DFT results

Calculations on an Al atom (bonded to 3 Cl, and to O of the surface) of intact adsorbed AlCl3 on pristine anatase TiO2(101) (adsorbed at an areal density of 0.86/nm²) with r²SCAN+rVV10 yield a smallest bonded Al–Cl distance of 2.09 Å, a longest Al-Cl bond distance of 2.19 Å, a d(Al–O_surf) of 1.77 Å and a height h above the top non-H atom of the adsorbate-free slab of 1.6 Å.